Simulation summary

We ran HSE06 hybrid DFT on Rh2CuAl2 (space group P3m1) (remark: without LO-TO splitting) and found that its highest-frequency Γ mode without LO–TO splitting is 347 cm^-1.
We ran r2SCAN+D3(BJ) on HfSnSe$_2$Te$_2$ (space group P$\bar{3}$m1) (remark: without LO-TO splitting) and found that its highest-frequency Γ mode without LO–TO splitting is 245 cm^-1.
We ran r2SCAN+D3(BJ) on InAl$_3$AsSb$_3$ (space group Cm) (remark: without LO-TO splitting) and found that its highest-frequency Γ mode without LO–TO splitting is 353 cm^-1.
When HfZrMoZn (space group P4mm) is calculated with SevenNet-0 (machine-learned potential) (remark: without LO-TO splitting), the highest-frequency Γ mode without LO–TO splitting is 168 cm^-1.